First-principles data

formula  space group  case  functional  total magnetic moment per cell [Bohr magnetons]  largest local spin magnetic moment μ_spin [Bohr magnetons]
S3 Se5 Sn4  P3m1, No. 156  P(Se) (site 2 of 5), 1 of 15 replaced  optB88-vdW  1  0.448